Calculated properties

Formula	System	Functional	Remark	Energy relative to the polar Pca21 film [meV per formula unit]
sub-stoichiometric tetragonal Hf$_{0.5}$Zr$_{0.5}$O$_{2}$ (P42/nmc) with 3.12% uncompensated vacancies on O sites	-2% biaxial strain relative to the polar phase's (001) plane, lowest-energy orientation for this phase, one Hf$_{16}$Zr$_{16}$O$_{62}$ SQS cell	DFT (r2SCAN)	the same calculation in r2SCAN+rVV10 missed its lab check	35.7
tetragonal P42/nmc Hf$_{0.5}$Zr$_{0.5}$O$_{2}$ with Y and Ta substituting 6.25% and 6.25% of the cations, respectively	-2% biaxial strain relative to the polar phase's (001) plane, lowest-energy orientation for this phase, one Hf$_{14}$Zr$_{14}$Y$_{2}$Ta$_{2}$O$_{64}$ SQS cell	DFT-LDA	the same calculation in r2SCAN+rVV10 missed its lab check	11.6
ZrO$_{2}$:La (6.25 cat%) in the monoclinic P21/c phase with compensating V_O on 1.56% of sites	-3% biaxial strain relative to the polar phase's (001) plane, lowest-energy orientation for this phase, one Zr$_{30}$La$_{2}$O$_{63}$ SQS cell	DFT-LDA	not checked against measurements	0.3
monoclinic (P21/c) HfO2 with Sc on 6.25% of the cation sites and compensating vacancies on 1.56% of the O sites	clamped to the polar phase's (111) plane at +3% biaxial strain, in its own lowest orientation, one quasi-random Hf30Sc2O63 cell	HSE06 on r2SCAN+rVV10 geometries	not checked against measurements	-41.2